Within rVV10, ordered GeS0.5Se1.5 (P-1, triclinic) is found to have a lowest zone-center optical phonon frequency (negative if imaginary) of 57.79 cm^-1.

CaCu4Cd (F-43m, cubic) was studied in r²SCAN, where its lowest zone-center optical phonon frequency (negative if imaginary) equals 98.35 cm^-1.

Within HSE, Ag2ZnSiS2Se2 (Fmm2, orthorhombic) is found to have a cell volume per atom of 23 Å³ per atom.

Ba2RuRhGe2 (P-4m2) (+0.5% uniaxial strain along [100]) was studied in HSE, where its calculated bandgap energy equals 0.0 eV.

Sb2OSSe (C2/m, monoclinic) was studied in r²SCAN+D3(BJ)-ATM, where its cell volume per atom equals 23 Å³ per atom.

Within r²SCAN, Ag2CdSiTe4 (I-42m, tetragonal) (on the lattice of Ag2ZnSiTe4) is found to have a lowest zone-center optical phonon frequency (negative if imaginary) of 20.58 cm^-1.

LuNi2Si2 (I4/mmm, tetragonal) was studied in LDA, where its N(E) within ~0.2 eV of EF equals 0.597 states/eV per atom.

Within r²SCAN+SOC, LiTaF6 (Fm-3m, cubic) is found to have an E_f of -3.5 eV atom⁻¹.

Within HSE, W3Te5O (Cm, monoclinic) is found to have a calculated bandgap energy of 1.3 eV.

Within HSE, MgAg2SnS4 (P-42m, tetragonal) (-3% biaxial strain in the (001) plane, other dimensions held) is found to have a calculated direct band gap of 1.738 eV, a ΔE vs. the undeformed cell of 16.70 meV atom⁻¹ and an average in-plane stress (tensile positive) of -3.957 GPa.

HfMoGe4 (C2/m, monoclinic) was studied in r²SCAN, where its a equals 9.138 angstrom, its b equals 3.356 angstrom, its unit cell dimension c equals 6.906 angstrom, its volumetric mass density equals 9.532 g cm⁻³, its mean nearest-neighbor separation equals 2.733 angstrom and its lattice angle β of the conventional cell equals 111.6 °.

Within AM05, Cd5HgZn2Te8 (P3m1) (remark: doubtful: it includes the strain energy of another functional's geometry) is found to have an E_f of -0.4 eV atom⁻¹.

Ba3HfZrTiO9 (P3m1, trigonal) was studied in GGA-PBEsol (remark: without LO-TO splitting), where its highest phonon wavenumber at q = 0 (without LO–TO splitting) equals 787 cm^-1.

Within WC, ordered Na0.5K0.5CdAs (P4mm, tetragonal) is found to have an E_f of -0.4 eV atom⁻¹.

LaZnAl (Imm2) (-2% biaxial strain in the (001) plane) was studied in r²SCAN, where its calculated bandgap energy equals 0.0 eV.

Within SCAN0, ScGa2N3 (Imm2, orthorhombic) is found to have a calculated bandgap energy of 4.5 eV.

Within r²SCANh, Al3NPAs (Imm2, orthorhombic) is found to have a calculated direct band gap of 1.366 eV.

Within HSE12s, AlBNP (Pmc21, orthorhombic) (+1% biaxial strain in the (001) plane) is found to have a calculated direct band gap of 1.788 eV.

Within GGA-PBEsol, zinc blende Si0.5Ge0.5 (F-43m, cubic) (+2.4% biaxial strain in the (110) plane, other dimensions held) is found to have a ΔE vs. the undeformed cell of 14.42 meV atom⁻¹ and an average in-plane stress (tensile positive) of 4.401 GPa.

SrHfO3 (Cmcm, orthorhombic) (-1.5% biaxial strain in the (001) plane) was studied in r²SCAN, where its maximum first-shell Sr–neighbour separation r_max equals 2.659 angstrom and its perpendicular strain ε⊥ along the (001) normal equals 0.814 %.

Zr3Te2Se (R32) was studied in HSE, where its cell volume per atom equals 22 Å³ per atom.

C40 CrSi2 (P6222, hexagonal) (-2% biaxial strain in the (0001) plane) was studied in HSE, where its lowest zone-center optical phonon frequency (negative if imaginary) equals 225.2 cm^-1.

Within GGA-PBEsol, RbKO (P42/mmc, tetragonal) is found to have a harmonic mean of the directional hole effective masses of 2.907 m0, a modulus of rigidity (Hill average) of 10.03 GPa, an E_Hill of 26.96 GPa, a C11 of 43.63 GPa and a C12 of 31.36 GPa.

CdAl3N (Pm-3m) (on the lattice of CdSc3N) was studied in MACE-MPA-0 (machine-learned potential) (remark: without LO-TO splitting), where its highest phonon wavenumber at q = 0 (without LO–TO splitting) equals 194 cm^-1.

ordered Sn0.25Ge0.75Te (P3m1, trigonal) was studied in LDA, where its N(E) within ~0.4 eV of EF equals 0.142 states/eV per atom.

Within vdW-DF2, CaMg2Ag2 (I4/mmm, tetragonal) is found to have a N(E) within ~0.2 eV of EF of 0.522 states/eV per atom.

LiSrSb (P63/mmc) was studied in GGA-PBEsol, where its lowest zone-center optical phonon frequency (negative if imaginary) equals 71.06 cm^-1, its strong optical absorption onset E_onset at 10 μm⁻¹ equals 1.859 eV, its reflectivity at 589 nm equals 46.82 %, its n(589 nm) equals 4.988, its imaginary refractive index (589 nm) equals 1.290 and its n(193 nm) equals 0.866.

Within GGA-PBEsol, Ba3Ti2O7 (Fmm2, orthorhombic) (at 2.5 GPa) is found to have a lowest zone-center optical phonon frequency (negative if imaginary) of 75.92 cm^-1, a relative permittivity εr (electronic contribution, averaged over directions) of 5.631 and a mean long-wavelength refractive index of 2.373.

CoIrPt4 (C2/m, monoclinic) was studied in HSE, where its N(E) within ~0.4 eV of EF equals 0.582 states/eV per atom, its spin polarization near the Fermi level equals 7.53 % and its largest atomic spin magnetic moment equals 2.509 μB.

GaAl2Sb3 (P3m1, trigonal) was studied in GGA-PBEsol, where its θD^el equals 271.1 K.

SrRhGa (P4/nmm, tetragonal) was studied in HSE, where its calculated bandgap energy equals 0.0 eV.

Within HSE, Ba2As2O7 (Imma, orthorhombic) is found to have a cell volume per atom of 13 Å³ per atom.